Simulation summary

## the reaction OCHNCHC(O)O* → CHNCHO* + CO2* on Cu(111)
optB88-vdW//rev-vdW-DF2 results
remark: the same calculation in rev-vdW-DF2 missed its lab check
barrier height from the adsorbed reactant to the transition state: 0.94 eV

## bare α-Al₂O₃ (0001) substrate, N atom (bonded to 2 C and Si, and to Al of the surface; one of 2 alike) of intact adsorbed SiMe2(NMe2)2, surface concentration Γ = 0.73 nm⁻²
HSE06 ΔSCF on r²SCAN+rVV10 geometries results
remark: not checked against measurements; at best metastable, as a reacted form is lower
N 1s binding energy shift relative to N bonded to 2 C and one Si in gas-phase SiMe2(NMe2)2: 1.68 eV

## one Ru atom on free-standing pristine monolayer 1H-MoS2, at 6% biaxial tension
r²SCAN+rVV10 results
remark: this method missed its lab check; may not be converged
energy at the penetration transition state, referenced to the free atom: -2.85 eV
ΔE_TS for passing through the sheet (ref. bulk Ru): 3.82 eV

## aqueous conversion of [Mn(HPO4)(H2O)5] (octahedral, sextet, ligand bound by 1 phosphoryl O, protonated at phosphoryl O) to [Mn(HPO4)(H2O)4] (octahedral, sextet, ligand bound by 2 phosphoryl O, protonated at phosphoryl O), balanced by liquid water; ligand, in any protonation state: phosphate
LC-ωPBE-D3(BJ)/SMD//B3LYP-D4 with no outer waters results
remark: not checked against measurements
ΔG° at 25 °C: 4.5 kJ mol⁻¹

## rutile-phase TiO₂ doped substitutionally with 1 Al in place of Ti and interstitially with 1 H per 8 formula units, film orientation: (110), in-plane lattice: clamped to IrO₂, space group: P1, configuration: lowest in energy found
r²SCAN+rVV10 results
remark: not checked against measurements
O character of the VBM: 0.99
Ti character of the CBM: 0.95
O character of the CBM: 0.05

## gas-phase reaction B(NHtBu)3 → B(NH2)(NHtBu)2 + Me2C=CH2
transition-state theory on ωB97M(2)//PBE0-D3(BJ) results
remark: not checked against measurements
decadic logarithm of k∞ in s⁻¹ at a temperature of 200 °C: -18.7
decadic logarithm of k∞ in s⁻¹ at a temperature of 300 °C: -13.2
decadic logarithm of k∞ in s⁻¹ at a temperature of 400 °C: -9.3

## reaction Sc(acac)3(g) + 3 [AlH(CH3)2]2(g) → Al3Sc(s) + 3 Al(acac)(CH3)2(g) + 6 CH4(g), acac: acetylacetonate
rev-vdW-DF2 results
remark: this method missed its lab check, putting depositions too far uphill
electronic energy of reaction: -4.07 eV
Gibbs free energy of reaction at 200 °C and 1 bar partial pressure of each gas: -6.29 eV
Gibbs free energy of reaction at 300 °C and 1 bar partial pressure of each gas: -6.81 eV
Gibbs free energy of reaction at 400 °C and 1 bar partial pressure of each gas: -7.32 eV

## amorphous InGaO_x (In/Ga = 1/5), Ga atom (bonded to 5 O; 3.79 Å from the defect) at an O vacancy (charge +2; the missing O was bonded to 3 Ga; nearest metals Ga at 2.1 Å, Ga at 2.6 Å, Ga at 2.7 Å, Ga at 3.1 Å and Ga at 3.4 Å)
DFT (r2SCAN) results
remark: such values missed their lab check; a learned potential made the glass; includes a lasting rearrangement of the glass
⁷¹Ga quadrupolar coupling constant C_Q: -12.7 MHz
η_Q: 0.67

## single gas-phase pair of neutral Ru and In atoms, state: lowest found, energy reference: free atoms
scalar-relativistic ωB97M-V results
remark: not checked against measurements
V(r = 2.4 Å): -1.393 eV

## gas-phase reaction Sn(dmp)2 → Sn(dmp) + dmp, dmp: 3-dimethylaminopropyl
a collision-limit estimate on r²SCAN-D4//PBE0-D3(BJ) results
remark: not checked against measurements
log10 k_∞ (s⁻¹), upper bound, 200 °C: -4.9
log10 k_∞ (s⁻¹), upper bound, 300 °C: -0.3
log10 k_∞ (s⁻¹), upper bound, 400 °C: 3.0

## Mo(110) with half a monolayer of O adsorbed at three-fold hollows in a (2×1) pattern, Zn atom (in C2H5Zn; bonded to C, and to 3 Mo of the surface) of reacted ZnEt2 (split into C2H5Zn (on Mo) and C2H5 (on Mo)), surface concentration Γ = 0.89 nm⁻²
r²SCAN+rVV10 results
remark: other products may be lower
internuclear distance of the zinc-carbon bond: 1.95 angstrom
shortest Zn–Mo_surf bond distance: 2.74 angstrom
d_max(Zn–Mo_surf): 2.86 angstrom
Δz above the uppermost heavy atom of the adsorbate-free surface: 1.1 angstrom

## ferroelectric orthorhombic (Pca2_1) HfO₂ with 4.69% uncompensated oxygen vacancies (per O site), Hf₃₂O₆₁ cell at zero stress, coherent polarization reversal along the Pbcm pathway, O ions moving across the cation planes
DFT-LDA results
remark: the same calculation in r2SCAN+rVV10 missed its lab check; real films switch at far lower fields
forward intrinsic coercive field (maximum-slope estimate from the switching path): 14.4 MV/cm
ideal coercive field from the steepest point of the switching energy profile, backward: 14.4 MV/cm